Calculated properties

| compound | space group | system | functional | remark | result |
|---|---|---|---|---|---|
| SrZn2P2 | I4/mmm, tetragonal | - | TM | doubtful: the gap is so narrow that the bands may be inverted | hole eff. mass (directional harmonic avg.) 0.312 m_e |
| Sr3AsP | P3m1, trigonal | - | r²SCAN | - | hole eff. mass (directional harmonic avg.) 0.406 m_e |
| hexagonal YGaO3 | P63cm, hexagonal | - | r²SCAN | doubtful | hole eff. mass (directional harmonic avg.) 1.689 m_e |
| Bi2SSeI2 | Pm, monoclinic | - | r2SCAN+D3(BJ) | - | hole eff. mass (directional harmonic avg.) 1.730 m_e |
| Cu3Sc2InO6 | C2/m | - | optPBE-vdW | doubtful | hole eff. mass (directional harmonic avg.) 2.939 m_e |
| ordered Cd0.6Zn0.4S | Cm, monoclinic | - | GGA-PBEsol | - | hole eff. mass (directional harmonic avg.) 0.330 m_e |
| Zn4Cd2SnO8 | I4/mmm | - | r²SCAN | doubtful | hole eff. mass (directional harmonic avg.) 0.703 m_e |
| LiAl4InS4Se4 | P-42m, tetragonal | - | r²SCAN | doubtful | hole eff. mass (directional harmonic avg.) 1.277 m_e |
| Au4In3SbO8 | R-3m, rhombohedral | - | GGA-PBEsol | - | hole eff. mass (directional harmonic avg.) 1.492 m_e; ΔH_mix relative to AuInO2 (R-3m) and AuSbO2 (R-3m) -18.99 meV per atom |
| HgVO3 | P-1, triclinic | two-dimensional structure, 1L | rVV10 | - | hole eff. mass (directional harmonic avg.) 3.689 m_e |
| ZrTi3Ni4In2Sb2 | C2, monoclinic | - | HSEsol | - | hole eff. mass (directional harmonic avg.) 0.736 m_e |
| Ti3Pt2NiSi3 | P3m1, trigonal | - | GGA-PBEsol | - | hole eff. mass (directional harmonic avg.) 1.856 m_e; polycrystalline shear modulus in the Voigt-Reuss-Hill approximation 78.88 GPa; Young's modulus E in the Hill approximation 205.7 GPa; c11 286.5 GPa; c12 124.1 GPa |
| TeAsCl | P3m1 | sheet, 1 layer | LDA+SOC | - | hole eff. mass (directional harmonic avg.) 0.887 m_e |
| InSbS3 | C2/m, monoclinic | two-dimensional structure, layer count 2 | r2SCAN+D3(BJ) | - | hole eff. mass (directional harmonic avg.) 0.757 m_e |
| ZnAlGaSe4 | Imma | - | vdW-DF | doubtful: the gap is so narrow that the bands may be inverted | hole eff. mass (directional harmonic avg.) 0.686 m_e |
| BaCa2Br6 | P-31m | - | GGA-PBEsol | doubtful | hole eff. mass (directional harmonic avg.) 1.588 m_e |
| LiScI4 | C2/m, monoclinic | - | MS2 | doubtful | hole eff. mass (directional harmonic avg.) 0.987 m_e |
| SrZnOTe | Cmc21, orthorhombic | - | r²SCAN | - | hole eff. mass (directional harmonic avg.) 0.388 m_e |
| Li2SiS3 | Cmc21 | - | GGA-PBEsol | - | hole eff. mass (directional harmonic avg.) 1.179 m_e; polycrystalline shear modulus in the Voigt-Reuss-Hill approximation 16.19 GPa; Young's modulus E in the Hill approximation 42.67 GPa; Hill-averaged Poisson ratio 0.318; polycrystalline P-wave velocity 5.520 km s⁻¹; isotropic aggregate V_S 2.854 km s⁻¹ |
| Sn2PtSe6 | P-31m, trigonal | - | LDA | - | hole eff. mass (directional harmonic avg.) 0.297 m_e |
| Mg2TiSiN4 | Pmn21, orthorhombic | - | r²SCAN | - | hole eff. mass (directional harmonic avg.) 1.357 m_e |
| MgPb4Se5 | C2/m | - | optPBE-vdW | - | hole eff. mass (directional harmonic avg.) 0.185 m_e |
| Mo3Te2Se4 | Cm | - | r2SCAN+D3(BJ) | - | hole eff. mass (directional harmonic avg.) 1.045 m_e |
| Ge2ZrF8 | C2/m | sheet, 3 layers | r2SCAN+rVV10 | doubtful | hole eff. mass (directional harmonic avg.) 1.715 m_e |